{"formula": "the gas-phase dissociative ionization e⁻ + Mo(O)Et → MoEt⁺ (rearranged) + O + 2 e⁻", "xc": "PBE0-D3(BJ)//ωB97X-D3(BJ)", "remark": "not checked against measurements", "Eth (thermochemical, 0 K) [eV]": 12.51}